First-principles data

A random O atom in amorphous mixed oxide of indium, gallium and zinc in the atomic proportions 2:1:2 (defect-free) was studied in r2SCAN with a full core hole (remark: such values missed their lab check; a learned potential made the glass), where its mean O K-edge leading-edge position at 0.25 Mb for the 5 sites with 2 In and 2 Zn in the first coordination shell (1 eV broadening, calibrated to the experimental ZnO peak position) equals 531.89 eV, its mean O K-edge leading-edge position at 0.25 Mb for the 4 sites with 3 In and 1 Zn in the first coordination shell (1 eV broadening, calibrated to the experimental ZnO peak position) equals 531.57 eV, its O K-edge XAS leading-edge position at a cross section of 0.25 Mb, averaged across the 4 absorbing atoms each bonded to 1 In, 1 Ga and 1 Zn, with 1 eV broadening and energies calibrated to the measured ZnO peak equals 532.01 eV, its mean O K-edge centroid energy for 32 sites (528–548 eV window, 1 eV broadening, calibrated against the experimental ZnO peak) equals 538.48 eV, its centroid energy E$_{c}$ of the O K-edge X-ray absorption spectrum (integration window 528–548 eV, 1 eV broadening, measured ZnO peak as energy calibrant, smallest value for 32 sites) equals 537.98 eV and its normalized first moment of the O K-edge XAS over 528–548 eV (1 eV broadening, energy axis aligned to the experimental ZnO peak, highest of 32 sites) equals 539.05 eV.